Calculated properties

Compound  Theory  Remark  Length of the breaking Rh-C bond in the transition state [angstrom]  Rigid-slab imaginary frequency at the first-order saddle point, given as a positive number [cm⁻¹]  net atomic Bader charges summed over the adsorbate in the transition state [e]  ΔZPE‡ (forward) [eV]
the reaction Rh(cyclo[CCH2CH2CHCHCH2CH2CH])(Cp)* → Rh(Cp)* + cyclo[CCH2CH2CHCHCH2CH2CH]* on Rh(100)  rev-vdW-DF2  the barrier may be too low, as DFT didn't follow the whole path; the barrier may be far too high, as the path may not begin at the reactant's lowest pose  2.61  81  -0.26  -0.07